formula  symmetry  functional  shear modulus [GPa]  Young's modulus [GPa]
rhodium molybdenum oxide Rh2Mo3O12  Pbcn  r2SCAN+U  31  74
intermetallic ThPt3Be2  P6/mmm  DFT-r2SCAN  89  231
intermetallic LiEr3Ir2  P-3m1  DFT-r2SCAN  47  122
spinel CdAl2S4  Fd-3m  DFT-r2SCAN  36  96
delafossite CuCoO2  R-3m  r2SCAN+U  79  210
Zn2Be8PoTe9  P1  r2SCAN+rVV10  37  92
ordered LiTa0.5Nb0.5O2  Pm  r2SCAN+rVV10  94  233
yttrium bismuth telluride Y8Bi7Te9  P-4m2  r2SCAN+rVV10  34  86
nickel palladium germanide NiPdGe  P4/nmm  DFT-r2SCAN  58  156
Na3Ga3Sb4O12  I-43d  DFT-r2SCAN  14  37
intermetallic Zr2Ni6Rh  C2/m  DFT-r2SCAN  78  206
TlY8Mn7O24  P-1  r2SCAN+U  62  166
cobalt manganese molybdenum nitride CoMn3MoN5  Pnma  DFT-r2SCAN  118  302
ScAlSiTe  P-3m1  r2SCAN+rVV10  22  56
HfGe  Fm-3m  DFT-r2SCAN  59  152
RaCd2As2  P-3m1  r2SCAN+rVV10  29  73
SnAs (tin arsenide)  Pbam  r2SCAN+rVV10  14  32
Ba8Sr8Y8Al5Si3O37N3  P1  DFT-r2SCAN  66  164
KYO2  R-3m  r2SCAN+rVV10  57  142
CuP2  P21/c  r2SCAN+rVV10  60  151
K4SnSe4  P-43n  r2SCAN+rVV10  9  23
RuPt  R-3m  DFT-r2SCAN  105  281
CsAgHfTe3  Cmcm  r2SCAN+rVV10  19  46
Mg4S5Cl6  P-1  DFT-r2SCAN  7  17
magnesium cadmium beryllium telluride MgCd2BeTe4  I-4  r2SCAN+rVV10  18  47
La3V2N6  I4/mmm  DFT-r2SCAN  88  223
gold molybdenum oxide Au4MoO5  I-4  r2SCAN+U  6  16
Ni2Si4O11  P1  r2SCAN+U  24  58
zirconium tungsten silicide ZrWSi  Pnma  DFT-r2SCAN  115  288
CsLi2ScO3  Ama2  DFT-r2SCAN  26  67
intermetallic Na2MgPd2  I4/mmm  DFT-r2SCAN  13  34
CaSb2O4  P4_2/mbc  DFT-r2SCAN  14  38